Calculated properties

Compound & Symmetry & Case & Functional & Surface energy [J/m2] \\
\hline
GdCoGa5 & P4/mmm & (113) surface & r²SCAN & 1.3 \\
pyrite-type nickel diarsenide & No. 205 & (210)-oriented surface, treated as non-magnetic & r²SCAN & 1.1 \\
Fe7Ni3 & C2/m & (510) surface & r²SCAN & 2.3 \\
marcasite-type osmium diphosphide & No. 58 & (010)-oriented surface & r²SCAN & 2.0 \\
ZnGaAlO4 & No. 74 & (001)-oriented surface & r2SCAN+rVV10 & 1.7 \\
copper diphosphide (CuP2) & No. 14 & (100)-oriented surface & r²SCAN & 0.5 \\
BNT (NaBiTi2O6) & No. 146 & (02-21)-oriented surface & r²SCAN & 0.9 \\
half-Heusler ScAuSn & No. 216 & (110)-oriented surface & r²SCAN & 1.4 \\